Simulation summary

* glassy SiO$_2$, one NH3 molecule, transition state with closest guest–host pair H···O at 2.14 Å, in one cell's bottleneck, bounded by a ring of 9 Si plus 9 O and centred 1.99 Å from the nearest atom of the glass without the guest: r²SCAN+rVV10 (remark: a learned potential made the glass; a lower path may be missing) harmonic wavenumber of the guest with the glass held still (highest mode) 3590 cm-1, harmonic wavenumber of the guest with the glass held still (2nd highest mode) 3540 cm-1, harmonic wavenumber of the guest with the glass held still (3rd highest mode) 3440 cm-1, harmonic wavenumber of the guest with the glass held still (4th highest mode) 1640 cm-1, harmonic wavenumber of the guest with the glass held still (5th highest mode) 1620 cm-1, harmonic wavenumber of the guest with the glass held still (6th highest mode) 1220 cm-1
* underdense amorphous InGaZnO$_4$ of density 4.75 g/cm³, In atom (bonded to 5 O; 3.74 Å from the defect) at an O vacancy holding one H (charge -1; as H on metal; the missing O was bonded to 2 In and 1 Ga; nearest metals Ga at 1.9 Å, In at 2.0 Å, In at 3.1 Å, Zn at 3.1 Å and In at 3.8 Å): LAK on r²SCAN geometries (remark: such values missed their lab check, which had only other elements; a learned potential made the glass; it may ionize in a larger cell; metals trap two of the electrons, and in HSE06 such forms are almost never as stable as charge +1) quadrupole coupling C_Q of ¹¹⁵In 119 MHz
* a vacancy of O at the 180° domain wall on (010) in polar orthorhombic (Pca21) HfO2, with the tetragonal pattern reversed and the polar layers in register, which is locally Pbca, at +1% biaxial strain across the polar axis, charge 0, defect at (0.25, 0.75, 0.25) of the non-polar parent's cell, 3-fold O site, one defect per 53 Å² of wall: r²SCAN on r²SCAN+rVV10 geometries (remark: not checked against measurements) binding energy to the wall (positive if they attract) 0.010 eV, size of its energy difference between the two domains 0.000 eV
* elementary step Ru(CH$_2$CHCHCH$_2$)* + O* → Ru(CH$_2$CHCCH$_2$)* + OH* on Ru(10-15): rev-vdW-DF2 (remark: this method missed its lab check) activation barrier from the separately adsorbed reactants 2.05 eV
* Al(CH$_3$)$_2$(a) + MoCl$_5$(a) → Al(CH$_3$)$_2$Cl(a) + MoCl$_4$(a) on a Mo(321) surface: rev-vdW-DF2 (remark: this method puts whole depositions too far uphill) reaction energy (each species adsorbed separately) -0.50 eV
* (2×1) phase of H-covered Si(001), cell's unreacted Si-H bonds (14, held in place) around the step H* + H* → H2(g) (with both atoms from the first of two neighbouring top atoms that aren't dimerised (SiH-H and SiH-H); each site atom also has an outer H), 2.4 nm² surface cell: PBEsol Born charges (remark: not checked against measurements; the product may have lower forms; rough, from few k-points) summed infrared intensity of their stretches (after the step, field normal to the surface) 180 km/mol
* hydrogenated amorphous silicon carbonitride (SiCN:H) with 39% H (modelled as Si36N22C28H54), reaction Si-C + H2S → Si-SH + H-C of one molecule with one Si-C bond, at one 1.9 Å bond picked as typical, with the attacked Si bonded to 1 N and 3 C, and the leaving C to 1 H and 3 Si at angles of 104°, 110° and 121° to the bond: transition-state theory on r²SCAN+rVV10 (remark: not checked against measurements; the glass is a bond-switching model; no tunnelling or back reaction) log10 of the prefactor in s⁻¹ (including the zero-point term, 900 °C) 13.4
* amorphous phase of In-Ga-Zn-O with 4:1:1 cation stoichiometry, Zn atom (bonded to 5 O; to 6 O without the defect; 3.84 Å from the defect) at an O vacancy holding one H (charge +1; as H on metal; the missing O was bonded to 4 In; nearest metals In at 2.0 Å, In at 2.3 Å, In at 2.6 Å, In at 2.6 Å and In at 3.5 Å): DFT (r2SCAN) (remark: not checked against measurements; a learned potential made the glass; without the cell's charged background, about 0.2 eV higher per unit of positive charge; with the core hole its sign may differ) initial-state Zn 1s binding-energy shift (relative to its element's mean in the defect-free film) -0.16 eV, initial-state Zn 1s binding-energy shift (relative to the same atom without the defect) 0.13 eV